First-principles data

r2SCAN-D4//ωB97X-D3(BJ) run on NCO⁻ formation from gaseous SiCl3(NCO) by electron-induced ion-pair dissociation, leaving SiCl3⁺ (remark: not checked against measurements) finished: thermochemical threshold energy at 0 K = 9.46 eV